Calculated properties

When neutral interstitial Sn (Sn_i) in Sn3Ge8Si (space group Cm) (vs. pure elements, 36 atoms/cell) is calculated with GAM (remark: doubtful: it includes the strain energy of another functional's geometry), the formation energy is 3.05 eV. When a neutral vanadium-on-Au antisite in V4AuSiC2 (space group P-6m2) (vs. pure elements, 32 atoms/cell) is calculated with rMS-RPBEl (remark: doubtful: it includes the strain energy of another functional's geometry), the formation energy is 0.08 eV. When a neutral Bi vacancy (V_Bi) (site 1 of 4) in Ca4Ni3Bi8 (space group P-4m2) (vs. pure elements, 30 atoms/cell) is calculated with r²SCAN+rVV10 (remark: doubtful: the cells may differ in a second way, such as a distortion that only some of them made, so their differences needn't come from the stated change), the formation energy is 0.79 eV. We ran r²SCAN+D3(BJ) on neutral interstitial Li (Li_i) in In3Ga5Se6S2 (space group P3m1) (vs. pure elements, 48 atoms/cell) and found that its formation energy is -0.44 eV. When a neutral In vacancy in Rh2NiInC (space group P4/mmm) (30-atom cell, from the pure elements) is calculated with TM (remark: doubtful: it includes the strain energy of another functional's geometry), the formation energy is 2.43 eV. When a neutral N vacancy (V_N) (next to 3 Al, 2 Sc and 1 Y) in YScAl2N4 (space group C2/m) (vs. pure elements, 32 atoms/cell) is calculated with PBEsol, the formation energy is 3.63 eV. When a neutral Se-on-Zr antisite (Se_Zr) in WC-type ZrSe (54-atom cell, Se-rich growth conditions) is calculated with BEEF-vdW (remark: doubtful: it includes the strain energy of another functional's geometry), the formation energy is 1.52 eV. We ran r2SCAN on a neutral Au-on-Ca antisite (Au_Ca) in CaAu2GaGe (space group P4/nmm) (vs. pure elements, 30 atoms/cell) and found that its formation energy is 3.64 eV.